Calculated properties

At the evGW@r²SCAN level, In$_4$Si$_3$GeO$_{14}$ (R$\bar{3}$m, no. 166) shows an energy at which optical absorption first reaches 10 per micrometre of 5.933 eV, a reflectance at 589 nm of 8.955 %, a refractive index at 589 nm of 1.854, an extinction coefficient κ (λ = 589 nm) of 0.000, a refractive index at 193 nm of 2.111 and an extinction coefficient κ (λ = 193 nm) of 0.234. According to GFN1-xTB (tight binding), NbW8 (I4/mmm) (+3% biaxial strain in the (001) plane) has an atomic volume of 17.3 Å³ per atom. According to PBEsol, half-Heusler MgCuSb (+3% biaxial strain in the (001) plane) has a softest optical mode frequency at q = 0 (negative if unstable) of 148.0 1/cm. According to r²SCAN, Li$_3$GaH$_6$ (C2/m, no. 12) has a formation energy per atom of -0.20 eV atom⁻¹. At the r²SCAN level, IrNiSi$_4$ (R$\bar{3}$m, no. 166) (+1.6% uniaxial strain along [0001], other dimensions held) shows an average nearest-neighbor distance of 2.379 angstrom, a shortest Si–X distance (X in the first shell) of 2.353 angstrom and a longest center-to-vertex distance in the Si coordination polyhedron of 2.756 angstrom. According to MACE-MPA-0 (machine-learned potential), FeRu$_4$In$_5$ (P4/mmm, no. 123) (at 10 GPa) has an atomic volume of 15.9 Å³ per atom. According to HSE06, KGdTe$_4$ (P4/nbm, no. 125) has a net magnetic moment μ of 1.17 μ_B/atom. At the CHGNet 0.3.0 (machine-learned potential) level, Tl$_2$FeFCl$_3$ (Immm, no. 71) (remark: not the ground state) shows a softest optical mode frequency at q = 0 (negative if unstable) of -66.57 1/cm. At the r²SCAN+rVV10 level, W2TiMoS8 (P3m1) shows an atomic volume of 18.4 Å³ per atom. At the r²SCAN level, SrGeTe2 (P4/mmm) shows an atomic volume of 32.9 Å³ per atom. At the GFN1-xTB (tight binding) level, AgCu2I4 (P-42m) (+2% biaxial strain in the (110) plane) shows an atomic volume of 34.1 Å³ per atom. According to LDA, Sn$_3$Sb$_6$Te$_{11}$Se (Cm, no. 8) has a calculated E$_g$ of 0.26 eV. According to MS-B86bl, CoCrRhSe$_4$ (Cm, no. 8) (spins up-up-down) has a net magnetic moment μ of 0.28 μ_B/atom. According to HSE06, Au2CoSn (F-43m) (remark: doubtful: it includes the strain energy of another functional's geometry) has an energy per atom referenced to the P4/mmm structure of -106.2 meV/atom. At the HSE06 level, LiNdSe$_2$ (R$\bar{3}$m, no. 166) shows a net magnetic moment μ of 0.75 μ_B/atom. According to PBEsol, TiZnGa (P63/mmc) has a formation energy per atom of -0.38 eV atom⁻¹.